Computed values

Q: What does r²SCAN+rVV10 give for a surface Si atom (bonded to O and 2 Si, and to Cl of the adsorbate; 1.5 Å below the adsorbate-free surface's top heavy atom) beside reacted PCl3 (split into Cl2P (on Si) and Cl (on Si)) on silicon (100) surface (2×1) whose dimers each carry one hydrogen atom and one OH group, with all the groups on the same side of the row (surface coverage 0.85 nm⁻²) (remark: the surface is metastable, as it has a lower form; other products may be lower)?
A: The r(Si-O) is 1.65 angstrom, the shortest Si–Si bond length is 2.33 angstrom, the d_max(Si–Si) is 2.35 angstrom and the bond length between surface Si and adsorbate Cl is 2.10 angstrom.